Computed values

compound  system  theory  remark  ⁷⁵As nuclear quadrupole coupling constant [MHz]  spin-up minus spin-down electron count in the atom's Voronoi cell [electrons]
gallium arsenide  O incorporated on the As sublattice next to Se incorporated on the As sublattice, charge +1, spin 1/2, about Cs symmetry, nucleus: As with 4 Ga at 2.44 to 2.46 Å, 2.46 Å from the atom with the most spin, mean of 2 alike  r2SCAN on HSE06 geometries  this charge is never the stable one  27.0  0.083